First-principles data

crystal; space group; case; theory; remark; result
organosilicate glass (SiCOH) in porous form (methyl:Si = 2:3, cell formula Si27C18O45H54); -; one HF molecule, at the bottleneck of one simulation cell, centered 2.59 Å from the nearest atom of the unperturbed glass, shortest guest–host contact H···O 2.27 Å; r2SCAN+rVV10; "the glass is a bond-switching model; a lower path may be missing"; "hop length 5.8 angstrom; largest net atomic displacement in the glass network on barrier crossing 0.3 angstrom; single-hop migration barrier from the shallower site (coarser settings) 0.17 eV; activation energy for that single hop out of the deeper well (coarser computational settings) 0.23 eV"
electron-attachment-induced cleavage of vapor-phase MoClBr into neutral MoCl and the atomic bromine anion; -; -; B2GP-PLYP-D3(BJ)//ωB97X-D3(BJ); not checked against measurements; 0 K thermochemical threshold energy 0.16 eV
aluminum nitride; -; substitutional Ni on the Al site (Ni_Al), spin-polarized, total moment 2 μB at charge state +1 and 3 μB at charge state 0; DD-r2SCAN; -; "(+/0) defect level above the top of the valence band 0.53 eV; (+/0) defect level below the bottom of the conduction band 6.12 eV"
nickel monoaluminide; Pm-3m; freestanding [111]-oriented nanowire, 0.42 nm in diameter,, 6-atom Al3Ni3 repeat unit; RPBE on rescaled r2SCAN geometries; this method missed its lab check on elements' work functions; work function 4.07 eV
indium phosphide; -; substitutional Cl on the P site (Cl_P); r2SCAN+rVV10; -; "nearest-neighbour Cl–In distance, charge state +2 2.81 angstrom; distance of the Cl atom from the lattice site, charge +2 0.05 angstrom; nearest-neighbour Cl–In distance, charge state 0 2.57 angstrom; distance of the Cl atom from the lattice site, charge 0 1.14 angstrom"
gas-phase reaction NbMe5 + H2O → NbMe4(OH) + CH4; -; -; transition-state theory on CCSD(T)//PBE0-D3(BJ); "not checked against measurements; the barrier from the reactants' complex may be much higher"; "log10 k_eff (s⁻¹) per molecule at 100 Pa co-reactant pressure and 200 °C -0.5; log10 k_eff (s⁻¹) per molecule at 100 Pa co-reactant pressure and 300 °C 0.0; log10 k_eff (s⁻¹) per molecule at 100 Pa co-reactant pressure and 400 °C 0.4"
gas-phase reaction Si(OCH3)3(CH2CH2CH3) + SiH(OSiH3)3 → Si(OCH3)2(CH2CH2CH3)(Si(OSiH3)3) + CH3OH; -; "second reactant: a molecular model of a hydride; surface modeled: silica"; r2SCAN-D4//ωB97X-D3(BJ); not checked against measurements; singlet TS enthalpy relative to isolated reactants (T = 298 K) 232.2 kJ/mol
clean Co(0001); -; reaction MoO2Cl2 → MoOCl2* + O*, 0.84 nm² supercell; optB88-vdW//r2SCAN+rVV10; "not checked against measurements; the product is barely a minimum"; reaction energy from the separated reactants to the adsorbed products -1.62 eV
Bi at the Cu Σ3 (112)[1-10] symmetric tilt GB (fcc); -; on an Cu site in the boundary plane, one solute per 0.63 nm²; DFT (r2SCAN); this method missed its lab check; dopant or impurity segregation energy, bulk Cu substitutional site as zero (negative if trapped) -0.55 eV
atomic Ru adsorbed on Ru(0001) precovered with 7.9 SiF per nm²; -; surface cell area 1.02 nm²; optB88-vdW//rev-vdW-DF2; "the same calculation in rev-vdW-DF2 missed its lab check on clean surfaces; the layer has a lower arrangement that the search missed; the search may have missed a lower arrangement of the layer"; "formation energy relative to the Ru bulk phase 0.76 eV; change in E_ads with respect to the pristine surface (positive = less strongly bound) -0.49 eV"
gaseous HfF2(NH3); -; name: amminedifluorohafnium; binary-encounter-Bethe (BEB) theory on Hartree-Fock orbitals with an ωB97M-V threshold; "not checked against measurements; Hartree-Fock's electronic state may differ from DFT's; the spin-orbit correction may lower a closed shell slightly too much"; "kiz (Maxwellian, Te = 2 eV) 2e-15 m³/s; kiz (Maxwellian, Te = 3 eV) 7.7e-15 m³/s; kiz (Maxwellian, Te = 5 eV) 2.7e-14 m³/s; kiz (Maxwellian, Te = 10 eV) 8.8e-14 m³/s"
the gas-phase dissociative ionization e⁻ + MgCl(OtBu) → Mg(OtBu) + Cl⁺ + 2 e⁻; -; -; PBE0-D3(BJ)//ωB97X-D3(BJ); not checked against measurements; 0 K thermochemical threshold energy 17.63 eV
amorphous Al2O3 surface with an OH density of 7.2 nm⁻²; -; "H2 adsorbed on a full inhibitor layer of (diethylamino)trimethylsilane (bound by SiMe3(NEt2) + H* → SiC3H9* + C4H11N; 2.7 per nm²), 1.11 nm² supercell"; r2SCAN+rVV10; "one patch of a glass that a learned potential made; the slab has a lower form"; "difference in cell dipole moment, after minus before adsorption (positive if its positive end points outward) -0.01 e Å; ΔE_ZPE of adsorption 0.05 eV; entropy of adsorption in the harmonic approximation at 250 °C and 1 bar -73 J/(mol K)"
reaction CH2CO(a) → CH2C(a) + O(a) on IrSi(011), Si termination, b < a < c axis convention; -; -; harmonic transition-state theory on rev-vdW-DF2; this method missed its lab check on barriers; "log10 k_fwd (s⁻¹) at 200 °C -2.3; log10 k_fwd (s⁻¹) at 300 °C 0.4; log10 k_fwd (s⁻¹) at 400 °C 2.3; log10 of the backward rate constant in site⁻¹ s⁻¹ at 300 °C and unit coverages 7.3; log10 γ at 300 °C, γ = reaction probability per gas-surface collision -0.7"
bare, distorted (100) surface of cubic TaN; -; "surface Ta atom (bonded to 5 N, and to F of the adsorbate; 0.7 Å below the adsorbate-free surface's top heavy atom; one of 4 alike) beside reacted octafluorocyclobutane (split into C4F6 (on Ta) and 2 × F (on Ta)), adsorbed at a surface density of 0.65 × 10¹⁴ per cm²"; r2SCAN+rVV10; "the thin slab distorts; the surface is metastable, as it has a lower form; other products may be lower"; "minimum Ta–N bond length 2.12 angstrom; largest bond length d(Ta–N) 2.30 angstrom; Ta–F(ads) bond length 2.43 angstrom"
amorphous Ga-Zn oxide (Ga:Zn = 1:5); -; "Zn atom (bonded to 4 O; 3.75 Å from the defect) at an O vacancy (charge 0; the missing O was bonded to 4 Zn; nearest metals Zn at 1.6 Å, Zn at 1.7 Å, Zn at 1.7 Å, Zn at 1.9 Å and Zn at 3.7 Å)"; DFT (r2SCAN); "not checked against measurements; a learned potential made the glass; with the core hole its sign may differ"; "initial-state zinc 1s core-electron binding energy minus its mean value in the film without defects -0.08 eV; initial-state ΔBE(Zn 1s) vs. the same atom without the defect -0.04 eV"
amorphous In-Ga-Zn oxide (In:Ga:Zn = 10:1:1); -; In atom (bonded to 5 O at 2.08 to 2.32 Å), defect-free, quenched sample 1; HSE06 on r2SCAN geometries; "such values missed their lab check, which had only other elements; a learned potential made the glass"; ¹¹⁵In nuclear quadrupole coupling constant (C_Q) -157 MHz
amorphous mixed oxide of indium, gallium and zinc in the atomic proportions 2:3:1; -; "O atom (neighbours Ga at 1.90 Å (which has 3 O), Ga at 1.96 Å (5 O), In at 2.13 Å (5 O); 2.66 Å from the defect) at an O vacancy holding two H (charge +1; as H2; the missing O was bonded to 1 In, 2 Ga and 1 Zn; nearest metals Ga at 2.1 Å, Ga at 2.3 Å, In at 2.4 Å, Zn at 2.8 Å and Ga at 3.4 Å)"; LAK on r2SCAN geometries; "a learned potential made the glass; this form is never the stable one in HSE06"; "site-projected s spin magnetisation (PAW sphere) 0.006 electrons; p-orbital spin population in the atom's PAW sphere 0.052 electrons"
reaction of CH3C(O)OOH with SiH2(OH)(PH2) in water to give CH3COOH and SiH2(OH)(OPH2); -; solutes in molecular (undissociated) form, 1 M in pure water, implicit solvation only; r2SCAN-D4/SMD//B3LYP-D4; checked against only a few measurements; free-energy change ΔG from reactants to products at 25 °C -377.5 kJ/mol
amorphous oxide of Ga and Zn in the atomic ratio 1:1; -; "Ga atom (with a share of the trapped electrons; neighbours O at 1.88, 1.90 and 1.94 Å; nearest metal Ga at 2.36 Å; 1.5 Å from the defect) at an O vacancy (charge 0; the missing O was bonded to 3 Ga; nearest metals Ga at 1.5 Å, Ga at 1.7 Å, Ga at 2.7 Å, Zn at 3.1 Å and Zn at 3.2 Å)"; DFT (r2SCAN); a learned potential made the glass; increase in s-electron count within the atomic sphere relative to the same atom without the defect 0.11
bond-breaking step that turns adsorbed OSiO into adsorbed SiO plus oxygen adatom on Al/Rh-terminated RhAl(110); -; -; RPBE//rev-vdW-DF2; -; activation energy (Ea) relative to the adsorbed reactant state 1.28 eV
In vacancy with 2 added H atoms near the amorphous HfO2/amorphous In3GaZn2O8 interface; -; 3.2 Å into the a-In3GaZn2O8 from interface 1; DFT (r2SCAN); "one site in one model; one charge is only metastable; the glass itself may hold the carrier; the passivant doesn't stay bonded at the defect; includes a wider rearrangement of the stack; the same calculation in HSE06 missed its lab check"; thermodynamic charge-state transition energy (+2/+1) measured from the valence band top of amorphous In3GaZn2O8 -0.29 eV
hydroxylated wurtzite ZnO(0001) with 5.6×10¹⁴ cm⁻² bridging OH groups; -; "reaction O-ZnEt* + H2O → O-Zn(OH)* + C2H6 (co-reactant's ligand exchange; following O-H* + ZnEt2 → O-ZnEt* + C2H6; the grafted Zn is bonded to one O and one OH of the surface), 1.08 nm² surface cell"; HSE06-D3(BJ)//r2SCAN+rVV10; "not checked against measurements; the polar slab has an unscreened field"; "adsorption energy before reaction (negative if bound) -1.18 eV; reaction energy from separated reactants to separated products -0.90 eV; E(adsorbed products) − E(separated reactants), before desorption -1.25 eV; desorption energy of the gaseous product 0.35 eV"
gaseous Ge(CH2tBu)Cl3; -; name: trichloro(neopentyl)germane; ωB97M-V//ωB97X-D3(BJ); "not checked against measurements; the ion is at best metastable"; AIE 9.86 eV